First-principles data

At the HSE06 on r2SCAN geometries level, a Ga atom (bonded to 4 O; 2.82 Å from the defect) at an O vacancy (charge 0; the missing O was bonded to 1 In, 2 Ga and 1 Zn; nearest metals In at 1.6 Å, Zn at 2.0 Å, Ga at 2.3 Å, Ga at 2.5 Å and Ga at 2.8 Å) in InGaZnO₄ (amorphous) (remark: such values missed their lab check; a learned potential made the glass) shows a ⁷¹Ga C_Q of 13.7 MHz.

According to LAK on r2SCAN geometries, a Ga atom (bonded to 4 O; to 5 O without the defect; 2.80 Å from the defect) at interstitial H (charge +1; as a hydroxyl; nearest metals Ga at 2.4 Å, In at 2.5 Å, Ga at 2.6 Å, In at 2.7 Å and Ga at 2.8 Å) in a-InGaO (In:Ga = 1:2) (remark: such values missed their lab check; a learned potential made the glass; the sign means little, as η is near 1) has a ⁷¹Ga C_Q of -20.0 MHz.

According to r2SCAN with semicore states, a Ga atom (bonded to 5 O at 1.85 to 2.24 Å) in Ga₂O₃ (amorphous) (pristine, quenched model 3) (remark: such values missed their lab check; a learned potential made the glass; the sign means little, as η is near 1) has a ⁷¹Ga C_Q of -16.8 MHz.

According to HSE06 on r2SCAN geometries, a Ga atom (bonded to 5 O; 3.17 Å from the defect) at an O vacancy holding one H (charge -1; as H on metal; the missing O was bonded to 3 Ga; nearest metals Ga at 1.5 Å, Ga at 1.7 Å, Ga at 2.1 Å, Ga at 3.2 Å and Ga at 3.4 Å) in a-GaZnO (Ga:Zn = 5:1) (remark: such values missed their lab check; a learned potential made the glass; metals trap two of the electrons, and in HSE06 such forms are almost never as stable as charge +1) has a ⁷¹Ga C_Q of 20.5 MHz.

According to HSE06 on r2SCAN geometries, a Ga atom (bonded to 4 O; 2.50 Å from the defect) at interstitial H (charge -1; as a hydroxyl; nearest metals Ga at 2.5 Å, In at 2.5 Å, Ga at 2.6 Å, Ga at 3.0 Å and Ga at 3.0 Å) in amorphous In-Ga-Zn oxide (In:Ga:Zn = 2:3:1) (remark: such values missed their lab check; a learned potential made the glass; it may ionize in a larger cell; metals trap two of the electrons, and in HSE06 such forms are almost never as stable as charge +1) has a ⁷¹Ga C_Q of 22.7 MHz.

At the r2SCAN with semicore states level, a Ga atom (bonded to 5 O at 1.88 to 1.98 Å) in a-InGaO (In:Ga = 1:5) (pristine, quenched model 1) (remark: such values missed their lab check; a learned potential made the glass) shows a ⁷¹Ga C_Q of -18.2 MHz.

At the DFT-r2SCAN level, a Ga atom (neighbours O at 1.85, 1.86 and 1.87 Å; H at 1.57 Å; nearest metal Ga at 3.03 Å; 1.57 Å from the defect) at interstitial H (charge -1; as H on metal; nearest metals Ga at 1.6 Å, Ga at 2.4 Å, Zn at 2.4 Å, Ga at 2.8 Å and Zn at 2.9 Å) in amorphous oxide with a metal composition of In:Ga:Zn = 1:3:2 (remark: such values missed their lab check; a learned potential made the glass; usually not the lowest form at this charge; includes a lasting rearrangement of the glass) shows a ⁷¹Ga C_Q of -18.4 MHz and an electric-field-gradient (EFG) asymmetry η of 0.63.

At the HSE06 on r2SCAN geometries level, a Ga atom (with a share of the trapped electrons; neighbours O at 1.83, 1.90 and 1.91 Å; nearest metal In at 2.64 Å; 2.0 Å from the defect) at an O vacancy (charge 0; the missing O was bonded to 3 In and 1 Ga; nearest metals In at 1.3 Å, Ga at 2.0 Å, In at 2.4 Å, In at 2.5 Å and Zn at 3.1 Å) in amorphous In-Ga-Zn oxide (In:Ga:Zn = 1:2:1) (remark: such values missed their lab check; a learned potential made the glass) shows a ⁷¹Ga C_Q of 19.0 MHz and an electric-field-gradient (EFG) asymmetry η of 0.43.